First-principles data

SrGaGe (space group P-6m2) by DFT-r2SCAN → interband ε2 (0.5 eV) 2.5, interband ε2 (0.75 eV) 10, interband ε2 (1 eV) 20, interband ε2 (1.25 eV) 8.0, interband ε2 (1.5 eV) 7.4, interband ε2 (2 eV) 7.8
ScZr2 (space group C2/m) by DFT-r2SCAN → interband ε2 (3 eV) 15, interband ε2 (5 eV) 7.2
Sc4PdPtCu2 (space group R-3m) by DFT-r2SCAN → interband ε2 (3 eV) 4.9, interband ε2 (5 eV) 10
MgIr3Si7 (space group R-3c) by DFT-r2SCAN → interband ε2 (0.5 eV) 27, interband ε2 (0.75 eV) 8.3, interband ε2 (1 eV) 6.2, interband ε2 (1.25 eV) 7.9, interband ε2 (1.5 eV) 13, interband ε2 (2 eV) 12